Calculated properties

BeCdSn2P4 [I-4], (100) surface, 5.7 Å film | r²SCAN | ionization energy 4.79 eV